First-principles data

Task: estimate the r2SCAN+rVV10 result for the (102) surface of orthorhombic Ba₂ZnSe₃ (space group Pnma, no. 62).
Answer: surface energy γ 0.7 J/m^2

Q: What does r2SCAN meta-GGA give for Mg2PtSi (space group P63/mmc)?
A: The volumetric mass density is 6.70 g/cm^3, the cohesion energy is 4.11 eV per atom and the N(E_F) is 0.204 per eV per atom.

Q: What does a learned potential (on structures that it relaxed and DFT didn't) give for monoclinic Sr₂CoTeO₆ (space group P2₁/c, no. 14) (ion: O, by: vacancy, directions: 3)?
A: The MLIP migration energy for three-dimensional vacancy-mediated O diffusion is 1.60 eV.

Q: What does r2SCAN+rVV10 give for the (110) surface of cubic Sc₆Ga₂O (space group Fm-3m, no. 225)?
A: The surface energy γ is 1.4 J/m^2.